Calculated properties

r2SCAN gives a Zn atom (with a share of the trapped electrons; neighbours O at 1.93, 2.04 and 2.14 Å; nearest metal In at 2.77 Å; 3.76 Å from the defect) at interstitial H (charge -1; as a hydroxyl; nearest metals Zn at 2.5 Å, Zn at 2.7 Å, In at 2.8 Å, In at 2.8 Å and In at 3.0 Å) in amorphous In-Zn-O with In:Zn = 1:1 (remark: not checked against measurements; a learned potential made the glass; it may ionize in a larger cell; metals trap two of the electrons, and in HSE06 such forms are almost never as stable as charge +1; without the cell's charged background, about 0.2 eV higher per unit of positive charge; with the core hole its sign may differ) an initial-state Zn 1s binding-energy shift (relative to its element's mean in the defect-free film) of 1.01 eV and an initial-state Zn 1s binding-energy shift (relative to the same atom without the defect) of 0.77 eV.

r2SCAN gives a Zn atom (bonded to 4 O and 1 H; to 4 O without the defect; 1.83 Å from the defect) at an O vacancy holding one H (charge -1; as H on metal; the missing O was bonded to 1 In, 1 Ga and 1 Zn; nearest metals Zn at 1.9 Å, Ga at 1.9 Å, In at 2.2 Å, Ga at 3.2 Å and In at 3.7 Å) in amorphous indium gallium zinc oxide with an atomic ratio of In:Ga:Zn = 3:2:1 (remark: not checked against measurements; a learned potential made the glass; metals trap two of the electrons, and in HSE06 such forms are almost never as stable as charge +1; without the cell's charged background, about 0.2 eV higher per unit of positive charge; with the core hole its sign may differ) an initial-state Zn 1s binding-energy shift (relative to its element's mean in the defect-free film) of 0.57 eV and an initial-state Zn 1s binding-energy shift (relative to the same atom without the defect) of 0.25 eV.

r2SCAN predicts that a Zn atom (bonded to 5 O; 3.33 Å from the defect) at an O vacancy (charge 0; the missing O was bonded to 1 In, 1 Ga and 2 Zn; nearest metals Zn at 1.6 Å, Zn at 1.6 Å, In at 2.0 Å, Ga at 2.3 Å and Zn at 3.3 Å) in amorphous indium gallium zinc oxide with an atomic ratio of In:Ga:Zn = 2:1:3 (remark: not checked against measurements; a learned potential made the glass; with the core hole its sign may differ) has an initial-state Zn 1s binding-energy shift (relative to its element's mean in the defect-free film) of 0.00 eV and an initial-state Zn 1s binding-energy shift (relative to the same atom without the defect) of 0.11 eV.

r2SCAN gives a Zn atom (bonded to 4 O; 3.71 Å from the defect) at an O vacancy (charge 0; the missing O was bonded to 2 Ga and 1 Zn; nearest metals Ga at 1.3 Å, Ga at 1.5 Å, Zn at 2.6 Å, Zn at 3.1 Å and Zn at 3.1 Å) in amorphous Ga-Zn-O with Ga:Zn = 1:5 (remark: not checked against measurements; a learned potential made the glass; with the core hole its sign may differ) an initial-state Zn 1s binding-energy shift (relative to its element's mean in the defect-free film) of 0.06 eV and an initial-state Zn 1s binding-energy shift (relative to the same atom without the defect) of -0.04 eV.